- Y3MgO (space group Pm-3m, No. 221): r2SCAN meta-GGA field gradient Vzz (Y) -2.01 ×10²¹ V/m², field gradient's asymmetry (Y) 0.00, field gradient Vzz (Mg) 0.00 ×10²¹ V/m², field gradient Vzz (O) 0.00 ×10²¹ V/m²
- Y4PdAu3 (space group Pmm2, No. 25): r2SCAN meta-GGA field gradient Vzz (Pd) -6.23 ×10²¹ V/m², field gradient's asymmetry (Pd) 0.24, quadrupole coupling size (Pd) 99.5 MHz, highest NQR line (Pd) 29.5 MHz
- BaSr2Zn2Ga2 (space group R-3m): r2SCAN+rVV10 field gradient Vzz (Ga) 1.96 ×10²¹ V/m², field gradient's asymmetry (Ga) 0.00, quadrupole coupling size (Ga) 8.11 MHz, highest NQR line (Ga) 4.05 MHz
- La2Pt4Si3Sb (space group P-4m2): r2SCAN meta-GGA field gradient Vzz (La) 6.17 ×10²¹ V/m², field gradient's asymmetry (La) 0.37, quadrupole coupling size (La) 30.7 MHz, highest NQR line (La) 6.49 MHz, field gradient Vzz (Sb) -16.6 ×10²¹ V/m², field gradient's asymmetry (Sb) 0.00
- ZrVS4 (space group C2/m, No. 12): r2SCAN+rVV10 field gradient Vzz (Zr) -3.02 ×10²¹ V/m², field gradient's asymmetry (Zr) 0.81, quadrupole coupling size (Zr) 12.9 MHz, highest NQR line (Zr) 3.51 MHz, field gradient Vzz (V) -3.07 ×10²¹ V/m², field gradient's asymmetry (V) 0.25
- Cs2Sn(NH2)6 (space group P-3, No. 147): r2SCAN+rVV10 field gradient Vzz (N) -6.65 ×10²¹ V/m², field gradient's asymmetry (N) 0.64, quadrupole coupling size (N) 3.29 MHz, highest NQR line (N) 2.99 MHz
- BaLaAgS3 (space group Pnma, No. 62): r2SCAN+rVV10 field gradient Vzz (Ag) 5.04 ×10²¹ V/m², field gradient's asymmetry (Ag) 0.39, field gradient Vzz (Ba) 2.62 ×10²¹ V/m², field gradient's asymmetry (Ba) 0.97, quadrupole coupling size (Ba) 14.9 MHz, highest NQR line (Ba) 8.57 MHz
- HoMg2Cu9 (space group P63/mmc): r2SCAN meta-GGA field gradient Vzz (Mg) 0.04 ×10²¹ V/m², field gradient's asymmetry (Mg) 0.00, quadrupole coupling size (Mg) 0.207 MHz, highest NQR line (Mg) 0.062 MHz
- SrEuCu2Sn4 (space group Amm2): r2SCAN meta-GGA field gradient Vzz (Sr) -1.91 ×10²¹ V/m², field gradient's asymmetry (Sr) 0.89, quadrupole coupling size (Sr) 14.1 MHz, highest NQR line (Sr) 2.19 MHz, field gradient Vzz (Eu) 3.99 ×10²¹ V/m², field gradient's asymmetry (Eu) 0.76
- ordered Cs0.5Rb0.5Br (space group P4/mmm, No. 123): r2SCAN+rVV10 field gradient Vzz (Cs) -1.70 ×10²¹ V/m², field gradient's asymmetry (Cs) 0.00, quadrupole coupling size (Cs) 0.141 MHz, highest NQR line (Cs) 0.030 MHz, field gradient Vzz (Rb) 0.68 ×10²¹ V/m², field gradient's asymmetry (Rb) 0.00
- C10H6Ag2N10O6 (space group C2/c): r2SCAN+rVV10 field gradient Vzz (Ag) -10.7 ×10²¹ V/m², field gradient's asymmetry (Ag) 0.43
- CaY2Mg (space group P4/mmm): r2SCAN meta-GGA field gradient Vzz (Ca) -1.48 ×10²¹ V/m², field gradient's asymmetry (Ca) 0.00, quadrupole coupling size (Ca) 1.46 MHz, highest NQR line (Ca) 0.313 MHz, field gradient Vzz (Y) 0.43 ×10²¹ V/m², field gradient's asymmetry (Y) 0.00
- RbTlO2 (space group R-3m, No. 166): r2SCAN meta-GGA field gradient Vzz (Rb) -11.5 ×10²¹ V/m², field gradient's asymmetry (Rb) 0.00, quadrupole coupling size (Rb) 37.1 MHz, highest NQR line (Rb) 18.5 MHz, field gradient Vzz (Tl) 12.5 ×10²¹ V/m², field gradient's asymmetry (Tl) 0.00
- WFe14Al (space group P4/mmm): r2SCAN meta-GGA field gradient Vzz (W) 3.41 ×10²¹ V/m², field gradient's asymmetry (W) 0.00, field gradient Vzz (Al) 0.18 ×10²¹ V/m², field gradient's asymmetry (Al) 0.00, quadrupole coupling size (Al) 0.634 MHz, highest NQR line (Al) 0.190 MHz
- Ba3Zn6Si4TeO20 (space group C2/m, No. 12): r2SCAN meta-GGA field gradient Vzz (Si) 2.96 ×10²¹ V/m², field gradient's asymmetry (Si) 0.05, field gradient Vzz (Te) -10.2 ×10²¹ V/m², field gradient's asymmetry (Te) 0.01
- Na3Cr(CO3)(PO4) (space group P21/m, No. 11): r2SCAN+U field gradient Vzz (Cr) -3.77 ×10²¹ V/m², field gradient's asymmetry (Cr) 0.22, quadrupole coupling size (Cr) 13.7 MHz, highest NQR line (Cr) 6.89 MHz, field gradient Vzz (C) 3.02 ×10²¹ V/m², field gradient's asymmetry (C) 0.17
- Ti4TaMn5 (space group P4/mmm): r2SCAN meta-GGA field gradient Vzz (Ta) -0.84 ×10²¹ V/m², field gradient's asymmetry (Ta) 0.00, quadrupole coupling size (Ta) 64.1 MHz, highest NQR line (Ta) 13.7 MHz
- Ti4FeSi (space group P4/mcc, No. 124): r2SCAN meta-GGA field gradient Vzz (Si) 3.76 ×10²¹ V/m², field gradient's asymmetry (Si) 0.00
- MnPt4Cu3 (space group I4/mmm, No. 139): r2SCAN meta-GGA field gradient Vzz (Mn) -1.51 ×10²¹ V/m², field gradient's asymmetry (Mn) 0.06, quadrupole coupling size (Mn) 12.1 MHz, highest NQR line (Mn) 3.62 MHz
- NaBa2Cu3O6 (space group Fmmm, No. 69): r2SCAN meta-GGA field gradient Vzz (Na) 0.115 ×10²¹ V/m², field gradient's asymmetry (Na) 0.85, quadrupole coupling size (Na) 0.290 MHz, highest NQR line (Na) 0.161 MHz
- LiAlH4 (space group I41/a, No. 88): r2SCAN+rVV10 field gradient Vzz (Li) 0.011 ×10²¹ V/m², field gradient's asymmetry (Li) 0.02, quadrupole coupling size (Li) 0.011 MHz, highest NQR line (Li) 0.006 MHz, field gradient Vzz (Al) 1.67 ×10²¹ V/m², field gradient's asymmetry (Al) 0.00
- LaScNi2Si4 (space group Amm2, No. 38): r2SCAN meta-GGA field gradient Vzz (La) 6.61 ×10²¹ V/m², field gradient's asymmetry (La) 0.42, quadrupole coupling size (La) 32.9 MHz, highest NQR line (La) 6.93 MHz, field gradient Vzz (Sc) 0.76 ×10²¹ V/m², field gradient's asymmetry (Sc) 0.67
- C10H7F2MnO2 (space group P-1, No. 2): r2SCAN+rVV10 field gradient Vzz (Mn) 6.69 ×10²¹ V/m², field gradient's asymmetry (Mn) 0.11, quadrupole coupling size (Mn) 53.4 MHz, highest NQR line (Mn) 16.0 MHz
- CrP4O11 (space group P21/c): r2SCAN+U field gradient Vzz (Cr) -7.68 ×10²¹ V/m², field gradient's asymmetry (Cr) 0.29, quadrupole coupling size (Cr) 27.9 MHz, highest NQR line (Cr) 14.1 MHz